Q: What does B1WC give for Sr$_3$Ca$_5$Ni$_2$S$_{12}$ (R32, No. 155) (remark: doubtful: it includes the strain energy of another functional's geometry)?
A: The formation energy referenced to the R$\bar{3}$c phases of Ca$_4$NiS$_6$ and Sr$_4$NiS$_6$ is -5.014 meV per atom.